Task: estimate the r2SCAN result for an O atom (neighbours Ga at 1.81 Å (which has 4 O), Ga at 1.82 Å (4 O), Zn at 2.01 Å (4 O); 3.4 Å from the defect) at an O vacancy holding one H (charge +1; as H on metal; the missing O was bonded to 1 Ga and 3 Zn; nearest metals Zn at 1.8 Å, Zn at 1.9 Å, Zn at 2.8 Å, Ga at 3.0 Å and Zn at 3.2 Å) in amorphous Ga-Zn-O with Ga:Zn = 1:2 (remark: not checked against measurements; a learned potential made the glass; includes a lasting rearrangement of the glass; without the cell's charged background, about 0.2 eV higher per unit of positive charge; with the core hole its sign may differ).
Answer: initial-state O 1s binding-energy shift (relative to its element's mean in the defect-free film) -0.09 eV and initial-state O 1s binding-energy shift (relative to the same atom without the defect) -0.19 eV

Q: What does r2SCAN give for an O atom (bonded to 2 In and 2 Ga; 2.86 Å from the defect) at an O vacancy holding one H (charge -1; as H on metal; the missing O was bonded to 1 In and 2 Ga; nearest metals Ga at 1.9 Å, In at 2.0 Å, Ga at 2.5 Å, Zn at 2.7 Å and In at 3.1 Å) in In-Ga-Zn oxide (amorphous, 1:2:1 metal atomic ratio) (remark: not checked against measurements; a learned potential made the glass; metals trap two of the electrons, and in HSE06 such forms are almost never as stable as charge +1; includes a lasting rearrangement of the glass; without the cell's charged background, about 0.2 eV higher per unit of positive charge; with the core hole its sign may differ)?
A: The initial-state O 1s binding-energy shift (relative to its element's mean in the defect-free film) is 0.11 eV and the initial-state O 1s binding-energy shift (relative to the same atom without the defect) is -0.18 eV.

Task: estimate the r2SCAN result for an O atom (bonded to 2 In and 1 Ga; 3.69 Å from the defect) at interstitial H (charge -1; as a hydroxyl; nearest metals Zn at 2.5 Å, In at 2.5 Å, In at 2.7 Å, In at 2.8 Å and In at 3.0 Å) in In-Ga-Zn oxide (amorphous, 4:1:1 metal atomic ratio) (remark: not checked against measurements; a learned potential made the glass; metals trap two of the electrons, and in HSE06 such forms are almost never as stable as charge +1; includes a lasting rearrangement of the glass; without the cell's charged background, about 0.2 eV higher per unit of positive charge; with the core hole its sign may differ).
Answer: initial-state O 1s binding-energy shift (relative to its element's mean in the defect-free film) 0.16 eV and initial-state O 1s binding-energy shift (relative to the same atom without the defect) 0.08 eV

Q: What does r2SCAN give for an O atom (bonded to 3 Ga; 1.87 Å from the defect) at an O vacancy with one H 3.2 Å away (charge -1; as H on metal; the missing O was bonded to 3 Ga; the metals nearest to the vacant site are Ga at 1.6 Å, In at 1.8 Å, Ga at 2.1 Å, Ga at 3.1 Å and Ga at 3.4 Å) in amorphous In-Ga-O with In:Ga = 1:5 (remark: not checked against measurements; a learned potential made the glass; metals trap two of the electrons, and in HSE06 such forms are almost never as stable as charge +1; without the cell's charged background, about 0.2 eV higher per unit of positive charge; with the core hole its sign may differ)?
A: The initial-state O 1s binding-energy shift (relative to its element's mean in the defect-free film) is -0.02 eV and the initial-state O 1s binding-energy shift (relative to the same atom without the defect) is 0.20 eV.

Q: What does r2SCAN give for an O atom (bonded to 1 In and 2 Ga; 3.85 Å from the defect) at an O vacancy (charge +2; the missing O was bonded to 1 In and 2 Ga; nearest metals Ga at 2.1 Å, Ga at 2.2 Å, In at 2.9 Å, In at 3.3 Å and Ga at 3.4 Å) in amorphous In-Ga-O with In:Ga = 1:2 (remark: not checked against measurements; a learned potential made the glass; without the cell's charged background, about 0.2 eV higher per unit of positive charge; with the core hole its sign may differ)?
A: The initial-state O 1s binding-energy shift (relative to its element's mean in the defect-free film) is 0.56 eV and the initial-state O 1s binding-energy shift (relative to the same atom without the defect) is 0.14 eV.

Task: estimate the r2SCAN result for an O atom (bonded to 2 In, 1 Ga and 1 Zn; 2.65 Å from the defect) at an O vacancy holding one H (charge -1; as H on metal; the missing O was bonded to 1 Ga and 3 Zn; nearest metals Zn at 1.6 Å, Zn at 1.8 Å, Ga at 1.9 Å, Zn at 2.0 Å and In at 3.4 Å) in non-crystalline InGaZnO4 (remark: not checked against measurements; a learned potential made the glass; metals trap two of the electrons, and in HSE06 such forms are almost never as stable as charge +1; without the cell's charged background, about 0.2 eV higher per unit of positive charge; with the core hole its sign may differ).
Answer: initial-state O 1s binding-energy shift (relative to its element's mean in the defect-free film) 0.46 eV and initial-state O 1s binding-energy shift (relative to the same atom without the defect) -0.05 eV

Task: estimate the r2SCAN result for an O atom (bonded to 2 Ga and 1 Zn; to 2 Ga and 2 Zn without the defect; 3.48 Å from the defect) at an O vacancy holding one H (charge -1; as H on metal; the missing O was bonded to 2 Ga and 1 Zn; nearest metals Ga at 1.8 Å, Ga at 1.8 Å, Zn at 2.4 Å, Zn at 3.0 Å and Zn at 3.3 Å) in amorphous Ga-Zn-O with Ga:Zn = 1:1 (remark: not checked against measurements; a learned potential made the glass; metals trap two of the electrons; without the cell's charged background, about 0.2 eV higher per unit of positive charge; with the core hole its sign may differ).
Answer: initial-state O 1s binding-energy shift (relative to its element's mean in the defect-free film) -0.18 eV and initial-state O 1s binding-energy shift (relative to the same atom without the defect) -0.67 eV

Q: What does r2SCAN give for an O atom (bonded to 3 Ga and 1 Zn; to 2 Ga and 1 Zn without the defect; 3.14 Å from the defect) at an O vacancy holding one H (charge -1; as H on metal; the missing O was bonded to 1 In, 2 Ga and 1 Zn; nearest metals Zn at 1.6 Å, Ga at 2.0 Å, Ga at 2.1 Å, In at 2.5 Å and Ga at 2.9 Å) in In-Ga-Zn oxide (amorphous, 2:3:1 metal atomic ratio) (remark: not checked against measurements; a learned potential made the glass; it may ionize in a larger cell; metals trap two of the electrons, and in HSE06 such forms are almost never as stable as charge +1; without the cell's charged background, about 0.2 eV higher per unit of positive charge; with the core hole its sign may differ)?
A: The initial-state O 1s binding-energy shift (relative to its element's mean in the defect-free film) is -0.10 eV and the initial-state O 1s binding-energy shift (relative to the same atom without the defect) is 0.13 eV.

Task: estimate the r2SCAN result for an O atom (neighbours Ga at 1.81 Å (which has 4 O), Zn at 1.99 Å (4 O), In at 2.26 Å (5 O); 2.53 Å from the defect) at an O vacancy holding two H (charge 0; as two H on metals; the missing O was bonded to 1 In, 1 Ga and 1 Zn; nearest metals Zn at 2.1 Å, Ga at 2.2 Å, In at 2.6 Å, Ga at 2.8 Å and Zn at 3.1 Å) in In-Ga-Zn oxide (amorphous, 1:4:1 metal atomic ratio) (remark: not checked against measurements; a learned potential made the glass; with the core hole its sign may differ).
Answer: initial-state O 1s binding-energy shift (relative to its element's mean in the defect-free film) -0.50 eV and initial-state O 1s binding-energy shift (relative to the same atom without the defect) -0.49 eV

Q: What does r2SCAN give for an O atom (bonded to 2 In and 1 Ga; 3.98 Å from the defect) at interstitial H (charge -1; as a hydroxyl; nearest metals Ga at 2.4 Å, In at 2.5 Å, In at 2.8 Å, In at 3.0 Å and In at 3.6 Å) in In-Ga-Zn oxide (amorphous, 3:2:1 metal atomic ratio) (remark: not checked against measurements; a learned potential made the glass; it may ionize in a larger cell; metals trap two of the electrons, and in HSE06 such forms are almost never as stable as charge +1; without the cell's charged background, about 0.2 eV higher per unit of positive charge; with the core hole its sign may differ)?
A: The initial-state O 1s binding-energy shift (relative to its element's mean in the defect-free film) is -0.31 eV and the initial-state O 1s binding-energy shift (relative to the same atom without the defect) is 0.08 eV.

Task: estimate the r2SCAN result for an O atom (bonded to 2 In and 1 Ga; 3.39 Å from the defect) at interstitial H (charge +1; as a hydroxyl; nearest metals In at 2.6 Å, Ga at 2.7 Å, In at 2.7 Å, In at 2.9 Å and In at 3.0 Å) in In-Ga-Zn oxide (amorphous, 3:1:1 metal atomic ratio) (remark: not checked against measurements; a learned potential made the glass; without the cell's charged background, about 0.2 eV higher per unit of positive charge; with the core hole its sign may differ).
Answer: initial-state O 1s binding-energy shift (relative to its element's mean in the defect-free film) 0.53 eV and initial-state O 1s binding-energy shift (relative to the same atom without the defect) 0.30 eV

Q: What does r2SCAN give for an O atom (bonded to 1 In and 2 Ga; 3.38 Å from the defect) at interstitial H (charge -1; as H on metal; nearest metals Ga at 1.8 Å, In at 2.1 Å, In at 2.3 Å, In at 3.0 Å and Ga at 3.3 Å) in amorphous In-Ga-O with In:Ga = 1:1 (remark: not checked against measurements; a learned potential made the glass; usually not the lowest form at this charge; without the cell's charged background, about 0.2 eV higher per unit of positive charge; with the core hole its sign may differ)?
A: The initial-state O 1s binding-energy shift (relative to its element's mean in the defect-free film) is -0.78 eV and the initial-state O 1s binding-energy shift (relative to the same atom without the defect) is -0.36 eV.

Task: estimate the r2SCAN result for an O atom (bonded to 1 Ga and 3 Zn; 3.30 Å from the defect) at an O vacancy (charge 0; the missing O was bonded to 4 Zn; nearest metals Zn at 1.6 Å, Zn at 1.7 Å, Zn at 1.7 Å, Zn at 2.0 Å and Zn at 3.1 Å) in amorphous Ga-Zn-O with Ga:Zn = 1:5 (remark: not checked against measurements; a learned potential made the glass; with the core hole its sign may differ).
Answer: initial-state O 1s binding-energy shift (relative to its element's mean in the defect-free film) 0.72 eV and initial-state O 1s binding-energy shift (relative to the same atom without the defect) -0.10 eV

Q: What does r2SCAN give for an O atom (bonded to 3 Ga; 3.17 Å from the defect) at interstitial H (charge -1; as H on metal; nearest metals Ga at 1.7 Å, Zn at 1.7 Å, Ga at 3.0 Å, Ga at 3.1 Å and Ga at 3.2 Å) in amorphous Ga-Zn-O with Ga:Zn = 5:1 (remark: not checked against measurements; a learned potential made the glass; usually not the lowest form at this charge; includes a lasting rearrangement of the glass; without the cell's charged background, about 0.2 eV higher per unit of positive charge; with the core hole its sign may differ)?
A: The initial-state O 1s binding-energy shift (relative to its element's mean in the defect-free film) is 0.02 eV and the initial-state O 1s binding-energy shift (relative to the same atom without the defect) is 0.04 eV.

Task: estimate the r2SCAN result for an O atom (bonded to 3 Ga; 3.91 Å from the defect) at interstitial H (charge +1; as a hydroxyl; nearest metals Ga at 2.3 Å, Ga at 2.3 Å, Ga at 2.5 Å, Ga at 2.5 Å and Ga at 3.1 Å) in amorphous Ga2O3 (remark: not checked against measurements; a learned potential made the glass; without the cell's charged background, about 0.2 eV higher per unit of positive charge; with the core hole its sign may differ).
Answer: initial-state O 1s binding-energy shift (relative to its element's mean in the defect-free film) -0.09 eV and initial-state O 1s binding-energy shift (relative to the same atom without the defect) 0.04 eV

Task: estimate the r2SCAN result for an O atom (bonded to 1 In and 2 Ga; 3.73 Å from the defect) at interstitial H (charge +1; as a hydroxyl; nearest metals Ga at 2.5 Å, In at 2.7 Å, Zn at 2.7 Å, Zn at 2.7 Å and Zn at 2.9 Å) in In-Ga-Zn oxide (amorphous, 1:1:2 metal atomic ratio) (remark: not checked against measurements; a learned potential made the glass; without the cell's charged background, about 0.2 eV higher per unit of positive charge; with the core hole its sign may differ).
Answer: initial-state O 1s binding-energy shift (relative to its element's mean in the defect-free film) 0.59 eV and initial-state O 1s binding-energy shift (relative to the same atom without the defect) 0.14 eV

Q: What does r2SCAN give for an O atom (bonded to 2 In and 1 Ga; 2.52 Å from the defect) at an O vacancy (charge +2; the missing O was bonded to 3 In and 1 Ga; nearest metals In at 2.1 Å, In at 2.2 Å, In at 2.6 Å, Ga at 2.6 Å and In at 3.6 Å) in amorphous In-Ga-O with In:Ga = 3:1 (remark: not checked against measurements; a learned potential made the glass; without the cell's charged background, about 0.2 eV higher per unit of positive charge; with the core hole its sign may differ)?
A: The initial-state O 1s binding-energy shift (relative to its element's mean in the defect-free film) is 0.10 eV and the initial-state O 1s binding-energy shift (relative to the same atom without the defect) is 0.34 eV.